{"formula": "nitrogen substituting for oxygen near the interface of amorphous HfO2 on amorphous InGaZn4O7", "case": "a-InGaZn4O7 side, 6.5 Å from interface 2, local coordination 1 Ga + 1 In + 2 Zn", "xc": "r²SCAN", "remark": "one site in one model; the glass itself may hold the carrier; includes a wider rearrangement of the stack; not converged with the cell's size; an unsure charge correction; the same calculation in HSE06 missed its lab check", "E(+5/-1) − EV, with EV of amorphous InGaZn4O7 [eV]": 0.94}
{"formula": "carbon substituting for oxygen together with added hydrogen near the amorphous Al2O3/amorphous InGaZn4O7 interface", "case": "depth in a-InGaZn4O7 = 6.6 Å, relative to interface 1", "xc": "HISS", "remark": "one site in one model; one charge is only metastable; the glass itself may hold the carrier; the passivant doesn't stay bonded at the defect; includes a wider rearrangement of the stack; an unsure charge correction; its depth differs with its charge; the same calculation in HSE06 missed its lab check", "E(+5/+4) − EV, with EV of amorphous InGaZn4O7 [eV]": 4.01}